Simulation summary

compound, symmetry, case, method, calculated maximum gap around the Fermi energy [eV], calculated HOMO-LUMO gap [eV]
Li5PbNb2O8, P2, middle pair, HISS, 2.963, 0.498